Simulation summary

H at the (11-24)[1-100] symmetric tilt grain boundary of hcp Ru, solute concentration at the boundary of 1 atom/0.65 nm² | GGA-PBEsol (remark: the same calculation in r2SCAN missed its lab check) | lowest segregation energy, referenced to an interstitial site in bulk Ru (negative values favour segregation) -0.40 eV